Simulation summary

| formula | case | method | remark | log10 of the uptake rate ratio of Ru(0001) to SiO2 at 150 °C | log10 of the uptake rate ratio of Ru(0001) to SiO2 at 250 °C |
|---|---|---|---|---|---|
| pair of bare Ru(0001) and, as its reference, amorphous SiO2 with 4.1 OH/nm² | initial uptake of (2,4-dimethylpentadienyl)(ethylcyclopentadienyl)ruthenium after the inhibitor (dimethylamino)trimethylsilane (100 Pa; a layer with a one-molecule gap in each cell wherever it stays), P_prec = 10 Pa | transition-state theory on r2SCAN+rVV10 (no better than guessing on published processes) | this method missed its lab check on sticking probabilities; first steps on ideal surfaces, not a film's selectivity; one patch of a glass that a learned potential made; the slab has a lower form; this approach missed its lab check on selectivity; uptake on Ru(0001) may be too high; uptake on SiO2 is rough | 18.1 | 15.7 |